Computed values

DFT-HSE06 predicts that Au replacing Ga in wurtzite gallium mononitride (space group P6$_3$mc) (charge +1, spin 3/2, about C3v symmetry, nucleus: Ga with 4 N at 1.94 to 1.96 Å, 3.23 Å from the atom with the most spin, mean of 3 alike) (remark: the isotropic part lacks core polarization) has a ⁶⁹Ga principal hyperfine coupling constant (smallest in magnitude) of -15.3 MHz, an intermediate-magnitude principal value of the ⁶⁹Ga hyperfine tensor of -17.3 MHz and a ⁶⁹Ga principal hyperfine coupling constant (largest in magnitude) of -18.3 MHz.